Simulation summary

| compound | space group | case | theory | remark | result |
|---|---|---|---|---|---|
| hexagonal KZnSb | P-6m2 | point defect Al_Zn, substitution level 1/8 | HSE06 | doubtful | net spin magnetisation per cell 0.250 μB; highest spin moment of any atom 0.015 μB |
| monoclinic Cs2SnSb2 | C2/c | point defect Si_Sb, substitution level 1/12 | r2SCAN+rVV10 | - | net spin magnetisation per cell 1 μB; highest spin moment of any atom 0.361 μB |
| Rb6HgS4 | P63mc | Al substituting for Hg, 1 in 4 | r²SCAN | doubtful: the moment doesn't fit the electron count, so bands are partly filled on this k-mesh | net spin magnetisation per cell 0.778 μB; highest spin moment of any atom 0.020 μB |
| wurtzite ZnS | - | point defect Ir_Zn, substitution level 1/18 | PBEsol | - | net spin magnetisation per cell 3 μB; highest spin moment of any atom 1.322 μB |
| NaBiF6 | R-3 | neutral F vacancy, 32-atom cell | r2SCAN+D3(BJ)-ATM | - | net spin magnetisation per cell 1 μB; highest spin moment of any atom 0.167 μB |
| LiAlSi2O6 | C222 | Ge substituting for Al, 1 in 4 | r²SCAN | - | net spin magnetisation per cell 1 μB; highest spin moment of any atom 0.287 μB |
| BaZnCO3F2 | P63/m | B substituting for C, 25% B | PBEsol | - | net spin magnetisation per cell 0.993 μB; highest spin moment of any atom 0.176 μB |
| monoclinic Ti2GeO6 | C2/c | point defect Ga_Ge, substitution level 1/4 | PBEsol | - | net spin magnetisation per cell 1 μB; highest spin moment of any atom 0.155 μB |
| Cs3RbCu2As2 | Pm | Ba substituting for Rb, 1 in 4 | PBEsol+D3(BJ)+U | doubtful | net spin magnetisation per cell 0.015 μB; highest spin moment of any atom 0.001 μB |
| delafossite AgInO2 | - | point defect Hg_In, substitution level 1/7 | PBEsol | doubtful | net spin magnetisation per cell 0.964 μB |
| orthorhombic Bi3AsS6 | Cmc2_1 | point defect Sb_S (next to 1 As and 3 Bi), substitution level 1/24 | r2SCAN+D3(BJ)-ATM | - | net spin magnetisation per cell 1 μB; highest spin moment of any atom 0.307 μB |
| tetragonal NiAl2O4 | I4_1/amd | point defect Ag_Al, substitution level 1/8 | HSE06 | - | net spin magnetisation per cell 10 μB; highest spin moment of any atom 1.743 μB |
| cubic Mg2GeO4 | Fd-3m | point defect P_Ge, substitution level 1/8 | HSE06 | doubtful | net spin magnetisation per cell 0.000 μB; highest spin moment of any atom 0.000 μB |
| orthorhombic SrGa2S4 | Cccm | point defect Sb_S (site 1 of 2), substitution level 1/32 | PBEsol | - | net spin magnetisation per cell 1 μB; highest spin moment of any atom 0.309 μB |
| tetragonal CdSiP2 | I-42d | vanadium atom occupying a Cd lattice site, substitution level 1/10 | r²SCAN | - | net spin magnetisation per cell 3 μB; highest spin moment of any atom 2.341 μB |
| monoclinic CdInGaO4 | Cm | point defect Ag_Cd, substitution level 1/4 | PBEsol | - | net spin magnetisation per cell 0.938 μB; highest spin moment of any atom 0.395 μB |
| monoclinic K2AuCoO4 | Pm | point defect Ni_Co, substitution level 1/4 | r2SCAN+rVV10 | - | net spin magnetisation per cell 7 μB; highest spin moment of any atom 1.621 μB |
| monoclinic CsTaP2O8 | C2/m | point defect Cl_O (site 2 of 3), substitution level 1/24 | r2SCAN+rVV10 | - | net spin magnetisation per cell 1 μB; highest spin moment of any atom 0.202 μB |
| Cd3S2Se | Fdd2 | Sb substituting for Se, 1 in 4 | HSE06 | doubtful | net spin magnetisation per cell 0.500 μB; highest spin moment of any atom 0.156 μB |
| monoclinic W3MoSe3Te5 | Cm | point defect Nb_W (site 2 of 3), substitution level 1/6 | PBEsol | doubtful | net spin magnetisation per cell 0.337 μB; highest spin moment of any atom 0.104 μB |
| In2Al3N5 | R3m | neutral Al vacancy (site 2 of 3), 40-atom cell | PBEsol | doubtful: the cell isn't fully relaxed | net spin magnetisation per cell 2.668 μB; highest spin moment of any atom 0.492 μB |
| trigonal MgBeZn2Te4 | P3m1 | point defect Al_Zn (site 1 of 2), substitution level 1/8 | r²SCAN | doubtful: the moment doesn't fit the electron count, so bands are partly filled on this k-mesh | net spin magnetisation per cell 0.501 μB; highest spin moment of any atom 0.048 μB |
| rhombohedral YCuF6 | R-3 | point defect O_i (q = 0), 32 atoms/cell | LDA | - | net spin magnetisation per cell 8.007 μB; highest spin moment of any atom 1.091 μB |
| orthorhombic Rb2P3 | Fmmm | point defect V_Rb (q = 0) (10-fold site), 30 atoms/cell | r2SCAN+D3(BJ)-ATM | doubtful: the moment doesn't fit the electron count, so bands are partly filled on this k-mesh | net spin magnetisation per cell 0.713 μB; highest spin moment of any atom 0.067 μB |